Calculations on the reaction TiI4 → TiI3* + I* at a full inhibitor layer of aniline (bound by aniline → C6H6N* + ½ H2; 4.5 per nm²) on clean TiN (100) facet (supercell area of 1.78 nm²) with r²SCAN+rVV10 (remark: an unconfirmed saddle) yield a Bader charge of the reacting I atom at the transition state of -0.59 e.